Calculated properties

When monoclinic ZnNi$_{8}$Si$_{2}$ (C2/m) is calculated with DFT (r2SCAN), the R(450 nm) is 50 %, the R(550 nm) is 57 %, the R(633 nm) is 62 % and the R(650 nm) is 63 %. We ran DFT (r2SCAN) on ZrTa2Nb3 (P4/mmm) and found that its R(450 nm) is 48 %, its R(550 nm) is 49 %, its R(633 nm) is 60 % and its R(650 nm) is 61 %.